Task: estimate the r2SCAN meta-GGA result for PdZnAl3 intermetallic (Cmce).
Answer: DOS(E_F) 0.26 per eV per atom

Task: estimate the r2SCAN meta-GGA result for Pd12Au6Sb (palladium gold antimonide) (R-3).
Answer: DOS(E_F) 0.58 per eV per atom

Task: estimate the r2SCAN meta-GGA result for Pt3Sb (platinum antimonide) (I4/mmm).
Answer: DOS(E_F) 0.13 per eV per atom

Q: What does r2SCAN meta-GGA give for ZrCuZn3 intermetallic (P21/m)?
A: The DOS(E_F) is 0.40 per eV per atom.

Q: What does r2SCAN meta-GGA give for Sr2PdCu3Ga4 intermetallic (P-4m2)?
A: The DOS(E_F) is 0.49 per eV per atom.

Task: estimate the r2SCAN meta-GGA result for LaAs3 (lanthanum arsenide) (C2/m).
Answer: DOS(E_F) 0.31 per eV per atom

Q: What does r2SCAN+rVV10 give for Y5Te5Se2 (C2/m)?
A: The DOS(E_F) is 0.16 per eV per atom.

Task: estimate the r2SCAN meta-GGA result for Zr8FeGa2 intermetallic (C2/m).
Answer: DOS(E_F) 0.79 per eV per atom